DFT results

hexagonal BaZnOTe [P6<sub>3</sub>mc]
functional: r²SCAN and r²SCAN+rVV10
remark: signs depend on the cell's orientation
electronic part of the linear electro-optic coefficient r<sub>33</sub>: -2.38 pm/V
electronic part of the linear electro-optic coefficient r<sub>13</sub>: 0.17 pm/V
electronic part of the linear electro-optic coefficient r<sub>51</sub>: 0.24 pm/V

hexagonal SrP [P-62m]
functional: r²SCAN and r²SCAN+rVV10
remark: signs depend on the cell's orientation
electronic part of the linear electro-optic coefficient r<sub>11</sub>: 0.41 pm/V

trigonal magnesium carbonate [P321]
functional: DFT-r2SCAN
remark: signs depend on the cell's orientation
electronic part of the linear electro-optic coefficient r<sub>11</sub>: -0.30 pm/V
electronic part of the linear electro-optic coefficient r<sub>41</sub>: 0.00 pm/V

orthorhombic BaGaF<sub>5</sub> [P2<sub>1</sub>2<sub>1</sub>2<sub>1</sub>]
functional: DFT-r2SCAN
remark: signs depend on the cell's orientation
electronic part of the linear electro-optic coefficient r<sub>52</sub>: -0.08 pm/V
electronic part of the linear electro-optic coefficient r<sub>41</sub>: -0.07 pm/V
electronic part of the linear electro-optic coefficient r<sub>63</sub>: -0.08 pm/V

cubic sodium chlorate [P2<sub>1</sub>3]
functional: DFT-r2SCAN
remark: signs depend on the cell's orientation
electronic part of the linear electro-optic coefficient r<sub>41</sub>: 0.23 pm/V

hexagonal Ho<sub>3</sub>CuSiS<sub>7</sub> [P6<sub>3</sub>]
functional: DFT-r2SCAN
remark: signs depend on the cell's orientation
electronic part of the linear electro-optic coefficient r<sub>33</sub>: -0.54 pm/V
electronic part of the linear electro-optic coefficient r<sub>13</sub>: -0.05 pm/V
electronic part of the linear electro-optic coefficient r<sub>51</sub>: -0.05 pm/V
electronic part of the linear electro-optic coefficient r<sub>41</sub>: 0.00 pm/V

tetragonal MgCdSn<sub>2</sub>P<sub>4</sub> [I-4]
functional: r²SCAN and r²SCAN+rVV10
remark: signs depend on the cell's orientation
electronic part of the linear electro-optic coefficient r<sub>63</sub>: -3.74 pm/V
electronic part of the linear electro-optic coefficient r<sub>41</sub>: -3.60 pm/V
electronic part of the linear electro-optic coefficient r<sub>13</sub>: -0.06 pm/V
electronic part of the linear electro-optic coefficient r<sub>51</sub>: -0.05 pm/V

ZrRhSb [F-43m]
functional: DFT-r2SCAN
remark: signs depend on the cell's orientation
electronic part of the linear electro-optic coefficient r<sub>41</sub>: 0.57 pm/V

argyrodite Li<sub>6</sub>O(PO<sub>4</sub>)Br
functional: DFT-r2SCAN
remark: signs depend on the cell's orientation
electronic part of the linear electro-optic coefficient r<sub>41</sub>: 0.07 pm/V

orthorhombic HgCd<sub>2</sub>SeS<sub>2</sub> [Cmc2<sub>1</sub>]
functional: r²SCAN and r²SCAN+rVV10
remark: signs depend on the cell's orientation
electronic part of the linear electro-optic coefficient r<sub>33</sub>: 3.02 pm/V
electronic part of the linear electro-optic coefficient r<sub>23</sub>: -1.66 pm/V
electronic part of the linear electro-optic coefficient r<sub>42</sub>: -1.63 pm/V
electronic part of the linear electro-optic coefficient r<sub>13</sub>: -1.62 pm/V
electronic part of the linear electro-optic coefficient r<sub>51</sub>: -1.59 pm/V

cubic NbPtGa [F-43m]
functional: DFT-r2SCAN
remark: signs depend on the cell's orientation
electronic part of the linear electro-optic coefficient r<sub>41</sub>: -2.41 pm/V

tetragonal RhNbO<sub>4</sub> [I4<sub>1</sub>md]
functional: DFT-r2SCAN
remark: signs depend on the cell's orientation
electronic part of the linear electro-optic coefficient r<sub>51</sub>: 2.17 pm/V
electronic part of the linear electro-optic coefficient r<sub>33</sub>: 1.06 pm/V
electronic part of the linear electro-optic coefficient r<sub>13</sub>: 2.23 pm/V

rhombohedral GaAlAsP [R3m]
functional: DFT-r2SCAN
remark: signs depend on the cell's orientation
electronic part of the linear electro-optic coefficient r<sub>22</sub>: -1.75 pm/V
electronic part of the linear electro-optic coefficient r<sub>33</sub>: 1.76 pm/V
electronic part of the linear electro-optic coefficient r<sub>13</sub>: -1.33 pm/V
electronic part of the linear electro-optic coefficient r<sub>51</sub>: -1.32 pm/V

rhombohedral silver cyanide [R3m]
functional: r²SCAN and r²SCAN+rVV10
remark: signs depend on the cell's orientation
electronic part of the linear electro-optic coefficient r<sub>22</sub>: 0.24 pm/V
electronic part of the linear electro-optic coefficient r<sub>51</sub>: -0.23 pm/V
electronic part of the linear electro-optic coefficient r<sub>33</sub>: -0.18 pm/V
electronic part of the linear electro-optic coefficient r<sub>13</sub>: -0.34 pm/V

ekanite (Ca<sub>2</sub>ThSi<sub>8</sub>O<sub>20</sub>)
functional: DFT-r2SCAN
remark: signs depend on the cell's orientation
electronic part of the linear electro-optic coefficient r<sub>41</sub>: 0.00 pm/V

benitoite-type BaTiSi<sub>3</sub>O<sub>9</sub>
functional: DFT-r2SCAN
remark: signs depend on the cell's orientation
electronic part of the linear electro-optic coefficient r<sub>22</sub>: -0.42 pm/V

Zr3SnO8 [P-43m]
functional: DFT-r2SCAN
remark: signs depend on the cell's orientation
electronic part of the linear electro-optic coefficient r<sub>41</sub>: 0.74 pm/V

orthorhombic Re<sub>2</sub>O<sub>5</sub>(SO<sub>4</sub>)<sub>2</sub> [Pba2]
functional: r²SCAN and r²SCAN+rVV10
remark: signs depend on the cell's orientation
electronic part of the linear electro-optic coefficient r<sub>51</sub>: -2.64 pm/V
electronic part of the linear electro-optic coefficient r<sub>42</sub>: -3.39 pm/V
electronic part of the linear electro-optic coefficient r<sub>23</sub>: -2.74 pm/V
electronic part of the linear electro-optic coefficient r<sub>13</sub>: -2.29 pm/V
electronic part of the linear electro-optic coefficient r<sub>33</sub>: 0.49 pm/V

Zn(IO3)(OH) [Cc]
functional: r²SCAN and r²SCAN+rVV10
remark: signs depend on the cell's orientation
electronic part of the linear electro-optic coefficient r<sub>42</sub>: 0.96 pm/V
electronic part of the linear electro-optic coefficient r<sub>31</sub>: -0.19 pm/V
electronic part of the linear electro-optic coefficient r<sub>23</sub>: 0.93 pm/V
electronic part of the linear electro-optic coefficient r<sub>13</sub>: 0.34 pm/V
electronic part of the linear electro-optic coefficient r<sub>33</sub>: 1.24 pm/V
electronic part of the linear electro-optic coefficient r<sub>21</sub>: 0.21 pm/V

trigonal SrNbAsO<sub>6</sub> [P312]
functional: DFT-r2SCAN
remark: signs depend on the cell's orientation
electronic part of the linear electro-optic coefficient r<sub>22</sub>: -0.82 pm/V
electronic part of the linear electro-optic coefficient r<sub>41</sub>: 0.00 pm/V

orthorhombic Cd<sub>4</sub>OS<sub>3</sub> [Pmn2<sub>1</sub>]
functional: DFT-r2SCAN
remark: signs depend on the cell's orientation
electronic part of the linear electro-optic coefficient r<sub>33</sub>: -0.12 pm/V
electronic part of the linear electro-optic coefficient r<sub>51</sub>: 0.00 pm/V
electronic part of the linear electro-optic coefficient r<sub>23</sub>: -0.01 pm/V
electronic part of the linear electro-optic coefficient r<sub>42</sub>: -0.01 pm/V
electronic part of the linear electro-optic coefficient r<sub>13</sub>: 0.00 pm/V

orthorhombic KNaGeO<sub>3</sub> [Pna2<sub>1</sub>]
functional: DFT-r2SCAN
remark: signs depend on the cell's orientation
electronic part of the linear electro-optic coefficient r<sub>23</sub>: -0.26 pm/V
electronic part of the linear electro-optic coefficient r<sub>33</sub>: -0.01 pm/V
electronic part of the linear electro-optic coefficient r<sub>13</sub>: -0.02 pm/V
electronic part of the linear electro-optic coefficient r<sub>42</sub>: -0.26 pm/V
electronic part of the linear electro-optic coefficient r<sub>51</sub>: -0.02 pm/V

hexagonal zinc sulfide [P6<sub>3</sub>mc]
functional: DFT-r2SCAN
remark: signs depend on the cell's orientation
electronic part of the linear electro-optic coefficient r<sub>33</sub>: -1.56 pm/V
electronic part of the linear electro-optic coefficient r<sub>51</sub>: 0.75 pm/V
electronic part of the linear electro-optic coefficient r<sub>13</sub>: 0.75 pm/V

21H-silicon carbide
functional: DFT-r2SCAN
remark: signs depend on the cell's orientation
electronic part of the linear electro-optic coefficient r<sub>33</sub>: -0.96 pm/V
electronic part of the linear electro-optic coefficient r<sub>13</sub>: 0.53 pm/V
electronic part of the linear electro-optic coefficient r<sub>51</sub>: 0.52 pm/V
electronic part of the linear electro-optic coefficient r<sub>22</sub>: -0.11 pm/V

monoclinic BiTeO<sub>4</sub> [C2]
functional: DFT-r2SCAN
remark: signs depend on the cell's orientation
electronic part of the linear electro-optic coefficient r<sub>61</sub>: -0.30 pm/V
electronic part of the linear electro-optic coefficient r<sub>22</sub>: -0.22 pm/V
electronic part of the linear electro-optic coefficient r<sub>32</sub>: -0.15 pm/V
electronic part of the linear electro-optic coefficient r<sub>12</sub>: -0.27 pm/V
electronic part of the linear electro-optic coefficient r<sub>41</sub>: 0.16 pm/V
electronic part of the linear electro-optic coefficient r<sub>43</sub>: -0.15 pm/V

rhombohedral neodymium formate [R3m]
functional: DFT-r2SCAN
remark: signs depend on the cell's orientation
electronic part of the linear electro-optic coefficient r<sub>22</sub>: -1.11 pm/V
electronic part of the linear electro-optic coefficient r<sub>51</sub>: 0.01 pm/V
electronic part of the linear electro-optic coefficient r<sub>33</sub>: 0.31 pm/V
electronic part of the linear electro-optic coefficient r<sub>13</sub>: 0.01 pm/V

BiInSe3 [R3m]
functional: r²SCAN and r²SCAN+rVV10
remark: signs depend on the cell's orientation
electronic part of the linear electro-optic coefficient r<sub>33</sub>: -2.54 pm/V
electronic part of the linear electro-optic coefficient r<sub>22</sub>: -0.83 pm/V
electronic part of the linear electro-optic coefficient r<sub>51</sub>: -0.70 pm/V
electronic part of the linear electro-optic coefficient r<sub>13</sub>: -0.52 pm/V

tetragonal LaYCu<sub>2</sub>O<sub>2</sub>Te<sub>2</sub> [P4mm]
functional: DFT-r2SCAN
remark: signs depend on the cell's orientation
electronic part of the linear electro-optic coefficient r<sub>13</sub>: 0.34 pm/V
electronic part of the linear electro-optic coefficient r<sub>33</sub>: -0.39 pm/V
electronic part of the linear electro-optic coefficient r<sub>51</sub>: 0.40 pm/V

orthorhombic copper zinc silicon selenide
functional: DFT-r2SCAN
remark: signs depend on the cell's orientation
electronic part of the linear electro-optic coefficient r<sub>33</sub>: -2.52 pm/V
electronic part of the linear electro-optic coefficient r<sub>23</sub>: 0.64 pm/V
electronic part of the linear electro-optic coefficient r<sub>42</sub>: 0.63 pm/V
electronic part of the linear electro-optic coefficient r<sub>51</sub>: 0.13 pm/V
electronic part of the linear electro-optic coefficient r<sub>13</sub>: 0.14 pm/V

defect chalcopyrite cadmium gallium telluride
functional: r²SCAN and r²SCAN+rVV10
remark: signs depend on the cell's orientation
electronic part of the linear electro-optic coefficient r<sub>41</sub>: -4.87 pm/V
electronic part of the linear electro-optic coefficient r<sub>63</sub>: -4.96 pm/V
electronic part of the linear electro-optic coefficient r<sub>51</sub>: 1.17 pm/V
electronic part of the linear electro-optic coefficient r<sub>13</sub>: 1.20 pm/V

monoclinic HgZn<sub>2</sub>Te<sub>3</sub> [Cc]
functional: r²SCAN and r²SCAN+rVV10
remark: signs depend on the cell's orientation
electronic part of the linear electro-optic coefficient r<sub>33</sub>: -6.97 pm/V
electronic part of the linear electro-optic coefficient r<sub>21</sub>: -4.69 pm/V
electronic part of the linear electro-optic coefficient r<sub>62</sub>: -4.71 pm/V
electronic part of the linear electro-optic coefficient r<sub>11</sub>: 4.78 pm/V
electronic part of the linear electro-optic coefficient r<sub>23</sub>: 3.30 pm/V
electronic part of the linear electro-optic coefficient r<sub>51</sub>: 3.29 pm/V

langasite-type BNGS
functional: DFT-r2SCAN
remark: signs depend on the cell's orientation
electronic part of the linear electro-optic coefficient r<sub>11</sub>: 0.47 pm/V
electronic part of the linear electro-optic coefficient r<sub>41</sub>: 0.00 pm/V